DFT results

Task: estimate the PBEsol result for Co2FeHf6N6 [Fmmm, No. 69].
Answer: density of states within about 0.4 eV of the Fermi level 0.374 states/eV per atom, spin polarisation near the Fermi level -8.36 %, largest spin moment on one atom 0.561 μB and energy of mixing from Hf2CoN2 and Hf2FeN2 in the I4/mmm structure 0.141 meV/atom

Q: What does PBEsol give for a (10-10) slab of BiInO2 (about 9 Å thick (on the ordered crystal's own axes), with As for the outermost Bi)?
A: The density of states within about 0.2 eV of the Fermi level is 0.255 states/eV per atom.

Q: What does r²SCAN give for Zn2Ni6Ge [P-62m, No. 189]?
A: The density of states within about 0.4 eV of the Fermi level is 0.830 states/eV per atom.

Q: What does HSE06 give for a RhLiRb2H6(11-20) slab [P-3m1, No. 164] (5.9 Å film)?
A: The electron affinity is 1.20 eV.

Q: What does TM give for V2NbTa2N5 [P3m1, No. 156]?
A: The density of states within about 0.4 eV of the Fermi level is 0.133 states/eV per atom.

Q: What does HSE06 give for the (11-20) surface of O3-NaCoO2 [R-3m] (4.3 Å film) (remark: doubtful)?
A: The electron affinity is 2.90 eV.

Task: estimate the TASK result for InIrMg2O6 [R3, No. 146] (remark: not the ground state).
Answer: largest spin moment on one atom 1.226 μB

Q: What does v2-sregTM give for a La2Mg3Sr(110) slab [P4/mmm, No. 123] (8.4 Å film)?
A: The work function is 3.21 eV.

Task: estimate the PBEsol result for In5Ti4Sc [P4/mmm, No. 123].
Answer: energy of formation -0.27 eV per atom

Task: estimate the r²SCAN result for a ZnRhRuTi(110) slab [P4mm, No. 99] (6.5 Å film).
Answer: surface energy 2.26 J/m²

Task: estimate the PBEsol result for a neutral Ca vacancy in Ca2PdH4 [I4/mmm] (35-atom cell).
Answer: calculated widest gap near the Fermi level 0.584 eV and calculated gap between filled and empty levels 0.000 eV

Q: What does LDA give for Zn2CaRb2SeS3 [Cm, No. 8]?
A: The volume is 24.0 Å³ per atom.